Calculated properties

rev-vdW-DF2 predicts that a layer of atomic F on the Si-terminated tetragonal MoSi2(112) surface (9.7 F atoms/nm²) (remark: this method missed its lab check on pure metals) has an average binding energy per F with μ_F = E(HF, g) − ½ E(H2, g), negative if exothermic of -1.19 eV. RPBE on rescaled rev-vdW-DF2 geometries gives a layer of atomically adsorbed F on the TiSi(210) face terminated by both Si and Ti (axes b < c < a, 10.3 F atoms/nm²) (remark: the same calculation in rev-vdW-DF2 missed its lab check on pure metals; metastable, as a structure with a displaced host atom lies lower) an average binding energy per F with μ_F = E(HF, g) − ½ E(H2, g), negative if exothermic of -0.76 eV.